First-principles data

PBE+rVV10L run on W2Mo2STe7 (Pm), sheet, 2 layers finished: DOS within ~0.2 eV of EF = 0.318 states/eV per atom